DFT results

formula & symmetry & system & method & remark & result \\
\hline
C-type Sc2O3 & - & Sc vacancy (V(Sc)), on the Sc site with 6 O neighbours at a mean 2.12 Å, net spin 0 μB at charge -1 and 1 μB at charge -2, in a metastable form at charge -2 & r2SCAN & one charge is never the lowest (negative U); one vibration describes it poorly; such values missed their lab check & effective harmonic phonon energy of the q = -1 potential energy curve in the -1/-2 configuration coordinate diagram 101 meV; Huang–Rhys S of the final charge state -2 after a vertical transition at the geometry of charge state -1 88; effective harmonic phonon energy of the q = -2 potential energy curve in the -1/-2 configuration coordinate diagram 41 meV \\
OH⁻-mediated Ge–Si bond breaking with N(CH3)4⁺ participation in the SiGe model compound GeH(SiH3)(OH)-SiH3 in water & - & 3 further explicit waters, etchant at 1 mol/L, its parts already together, direct path with no adduct & LC-ωPBE-D3(BJ)/SMD//B3LYP-D4 & this method missed its lab check & free energy of the pre-reaction complex with respect to the isolated reactants at 25 °C 5.0 kJ/mol; relative Gibbs free energy of TS1 (Ge-O bond making, Ge-Si bond breaking, 25 °C, separated reactants = 0) 95.7 kJ/mol; Gibbs free energy of the intermediate (bond cleaved, new group on the central atom) relative to the separated reactants at 25 °C 78.8 kJ/mol; Gibbs free energy change from the isolated reactants to the second transition state (hydrogen transfer) at 25 °C 88.5 kJ/mol; product-complex free energy at 25 °C, referenced to the free reactants -0.6 kJ/mol \\
cubic AlSc & Pm-3m & freestanding [100]-oriented nanowire, 0.76 nm in diameter,, 8 atoms per repeat, as Al4Sc4, 300 K, current along the wire & PBEsol on rescaled r²SCAN geometries & not checked against measurements & Sharvin conductance 3.24 G₀; area-specific ballistic conductance G_bal/A 0.560 ×10¹⁵ S/m²; specific ballistic conductance (G/A) divided by its bulk value 1.50; electrical conductivity normalized to the bulk value for the same constant relaxation time 0.972; G↑/(G↑ + G↓) in the ballistic limit (↑ = majority spin) 47 % \\
Ta(CO)* + CO* formation from Ta(CO)2* on the (10-11) plane of ε-TaN with a terminating N layer & - & - & r²SCAN+rVV10//rev-vdW-DF2 & the same calculation in rev-vdW-DF2 missed its lab check & activation energy from the adsorbed reactant 0.97 eV \\
wurtzite AlN with Ca on 8.33% of the cation sites and Hf on 8.33% of the cation sites & - & (0001) film at -3% biaxial strain, one quasi-random Al40Ca4Hf4N48 cell, uniform polarization reversal through the layered hexagonal structure & LDA & the same calculation in r2SCAN+rVV10 missed its lab check; real films switch at far lower fields & intrinsic coercive field from the maximum slope of the switching path, forward 44.6 MV/cm; Ec,int from the path's maximum slope, backward direction 41.8 MV/cm \\
Si–Si bond scission by NH2O⁻ in water for the silicon model cluster SiHF2–SiH3 & - & 3 further explicit waters, etchant at 1 mol/L, associative path & ωB97M-V/C-PCM//B3LYP-D4 & this method missed its lab check & Gibbs free energy of activation ΔG‡ at 25 °C for the greatest climb from the reactants or any previously reached minimum 42.8 kJ/mol; log10 of the pseudo-first-order Eyring rate constant per bond in s⁻¹ at 25 °C and 1 mol/L etchant 5.3 \\
the reaction RhH(CO)4* → RhH(CO)3* + CO* on Rh(111) precovered with 9.9 H per nm² & - & 1.01 nm² cell & r²SCAN+rVV10//rev-vdW-DF2 & the same calculation in rev-vdW-DF2 missed its lab check on clean surfaces' barriers; an adsorbed state may be short-lived; it may split as it lands; the slab's lower magnetic state isn't used & activation energy from the adsorbed reactant 0.00 eV \\
SiO2 on a Si(001) substrate (model #3) & - & Si dangling bond (backed by three Si, a centre of the Pb family) near the interface, 0.9 Å into the Si from interface 1, total charge 0, reaction: Si• + H2 → Si-H + H & HISS & one path at one site in one model; the same calculation in HSE06 missed its lab check & reaction energy ΔEr with non-interacting reactants and non-interacting products 1.02 eV \\
reaction Mo(CH2CHCH2)Cp(CO)2(g) + 21/2 O2(g) → Mo(s) + 8 CO2(g) + 2 CO(g) + 5 H2O(g) & - & - & r²SCAN+rVV10//rev-vdW-DF2 & this method missed its lab check, putting depositions too far uphill & ΔE_elec of reaction -41.53 eV; reaction Gibbs energy at 200 °C with all gaseous species at partial pressures of 1 bar -43.54 eV; reaction Gibbs energy at 300 °C with all gaseous species at partial pressures of 1 bar -43.99 eV; reaction Gibbs energy at 400 °C with all gaseous species at partial pressures of 1 bar -44.45 eV \\
ferroelectric orthorhombic HfO2 & - & C substitutional on O (C(O)), on the O site with 4 Hf neighbours at a mean 2.18 Å, net spin 0 μB at charge +2 and 1 μB at charge +1, in a metastable form at charge +1 & HISS & it has rearranged away from the named sites; such values missed their lab check & emission linewidth at 0 K for hole capture by the +1 charge state 0.52 eV \\
AlN & - & Ta substitutional on Al (Ta(Al)), charge +1, 1 unpaired electron, no free-carrier scattering, 1e20 defects/cm³, averaged over directions & HSE06 (partly with r²SCAN force constants) + T-matrix and Boltzmann transport & the same calculation in r2SCAN missed its lab check on dopants that give free carriers; the defect's scattering is probably a little low; leaves out scattering by the defect's spin or reorientation; from a small supercell, whose images affect the defect strongly; the force constants are rough & lattice thermal conductivity at 300 K with defect scattering from force-constant changes only 157 W/m-K \\
5-atom Bi nanocluster on a single-layer 1T-PtSe2 nanosheet & - & lowest heaped or upright form & r²SCAN+rVV10 & - & shortest Bi-Bi internuclear distance in the cluster 2.98 angstrom; d_min to surface Se 2.89 angstrom; net atomic charge summed over the cluster, Bader method 0.50 e; sum of the Hirshfeld spin moments of the cluster atoms 0.3 μB; adhesion energy from a single-point free-cluster reference at the supported geometry (positive if bound) 1.30 eV \\
hydroxylated (111) surface of bixbyite-type In2O3, bearing 3.4 bridging OH groups per square nanometre & - & reaction O-InMe2* + OH → O-InMe(OH)* + Me (ligand's substitution by a radical; following O-H* + InMe3 → O-InMe2* + CH4; the grafted In is bonded to one O and one OH of the surface), 1.78 nm² cell & r²SCAN+rVV10 & not checked against measurements; a barrierless path may exist; a lower path may exist; other bonds change too & effective energy barrier including the desorption step (largest climb from any state to any later state) 0.21 eV \\
cubic CoSi & P213 & B20 structure, in tension along [110], other stresses relaxed & r2SCAN & - & volume strain εV in tension at ε = 13.2% 6.0 %; volume strain εV in tension at ε = 15% 6.2 % \\
amorphous SiO2 between TiN(001) electrodes with 1.7 more O per nm² & - & O atom (bonded to 2 Si at 1.68 to 1.71 Å and 1 Ti at 2.54 Å; 2.3 Å from the defect's centre; 2.3 Å into the amorphous SiO2 from the electrode's outer plane) at an O vacancy (2.0 Å into the amorphous SiO2 from the electrode's outer plane) in a stack & PBEsol ΔSCF on r²SCAN geometries & atoms' shifts narrowly missed their lab check; one small model of the interface; the shift's zero is unsure by a few tenths of an eV & ΔBE(O 1s) vs. the defect-free a-SiO2 average at 3–5.5 Å from the metal -0.20 eV; initial-state binding-energy shift ΔE_init of O 1s w.r.t. the site average in pristine a-SiO2 at a distance of 3 to 5.5 Å from the metal 0.60 eV; final-state contribution to the O 1s core-level shift relative to the average line 3 to 5.5 Å from the metal in defect-free amorphous SiO2 -0.80 eV \\
rhombohedral perovskite AlLaO3 & - & complex formed by a H interstitial and a Ca substitutional on La (H(i)–Ca(La)), charge 0, atom: Ca with 1 H at 2.26 Å, 11 O at 2.42 to 2.98 Å and 2 Al at 3.05 to 3.06 Å, part of the defect & HSE06 ΔSCF on r²SCAN geometries & such values missed their lab check, which had only other elements & Ca 2p BE shift referenced to the calcium-on-lanthanum defect with charge -1 -0.08 eV \\
rutile TiO2/GeO2 (101) superlattice & - & 2 and 2 cation planes in turn, stress-free, space group P21/c, the ideal rutile cell's axes, single domain at 0 K and fixed strain & r²SCAN+rVV10 with PBEsol's Born charges and ε∞ & this method missed its lab check; undoped rutile TiO2 comes out much too soft & Tr(ε_static)/3 31.2; zero-frequency relative permittivity along the layer normal 23.5; static relative permittivity along the a axis 29.7; static εr along b 39.2; zero-frequency relative permittivity for E ∥ c 24.6 \\
non-crystalline In-Zn oxide of metal composition In:Zn = 5:1 & - & O atom (bonded to 3 In at 2.00 to 2.21 Å), defect-free, quenched sample 5 & r2SCAN & such values missed their lab check; a learned potential made the glass & ¹⁷O NMR quadrupolar coupling parameter C_Q 4.38 MHz; quadrupole asymmetry parameter η 0.72 \\
amorphous In-Zn oxide (In:Zn = 1:3) & - & O atom (bonded to 1 In and 3 Zn; 3.49 Å from the defect) at an O vacancy (charge 0; the missing O was bonded to 1 In and 3 Zn; nearest metals Zn at 1.8 Å, Zn at 1.9 Å, In at 2.2 Å, Zn at 2.8 Å and Zn at 3.4 Å) & r2SCAN & not checked against measurements; a learned potential made the glass; with the core hole its sign may differ & initial-state O 1s core-level shift (CLS) from the mean O binding energy in the defect-free film 0.24 eV; O 1s BE shift (initial state only, same atom, defective minus pristine) 0.02 eV \\
protonolysis reaction SiF3OCH3(g) + CH3OH(g) → SiF2(OCH3)2(g) + HF(g) & - & - & PBE0-D3(BJ)//ωB97X-D3(BJ) & - & 298 K reaction enthalpy 29.7 kJ/mol \\
near-interface Ge dangling bond (back bonds: 2 Ge, 1 O) in GeO2 on Ge(001) & - & 0.9 Å into the Ge from interface 1, total charge 0, reaction: Ge-H + HCl → Ge-Cl + H2 & r²SCAN+rVV10 & one path at one site in one model; not checked against measurements & reaction energy ΔEr with non-interacting reactants and non-interacting products -0.14 eV \\
Mg_3 on W(110)-(2×1)-O (0.5 ML, threefold hollow sites) & - & lowest form found, including any reaction with the surface & PBEsol & the same calculation in r2SCAN+rVV10 missed its lab check; it reacts with the surface, and a lower structure may well be missing & energy gain per atom on clustering of isolated adatoms (positive if clustering is favourable) 0.31 eV; energy per metal atom referenced to the bulk phase of the metal -0.44 eV; binding energy per atom relative to free atoms (positive = bound) 2.16 eV \\
hexagonal La2O3 & P-3m1 & Cu substitutional on La (Cu(La)), charge +1, spin 1/2, about C1 symmetry, nucleus: Cu with 4 O at 1.84 to 1.88 Å and 2 La at 3.21 Å, part of the defect, 3.65 Å from the atom with the most spin & PBEsol on HSE06 geometries & transition-metal guests' couplings missed their lab check; a lower, rearranged state exists & ⁶³Cu isotropic hyperfine constant -5.47 MHz; axial hyperfine parameter b of copper-63 (A∥ = a_iso + 2b) 1.67 MHz \\
non-crystalline Ga-Zn oxide of metal composition Ga:Zn = 5:1 & - & Ga atom (bonded to 4 O; 3.07 Å from the defect) at interstitial H (charge +1; as a hydroxyl; nearest metals Ga at 2.3 Å, Ga at 2.5 Å, Zn at 2.6 Å, Ga at 2.6 Å and Zn at 3.1 Å) & HSE06 on r²SCAN geometries & such values missed their lab check; a learned potential made the glass & C_Q(⁷¹Ga) -21.0 MHz \\